Computed values

Formula, Space group, Theory, Remark, CBM effective mass [mₑ]
Lu2S2Te, Immm, r²SCAN, doubtful, 0.35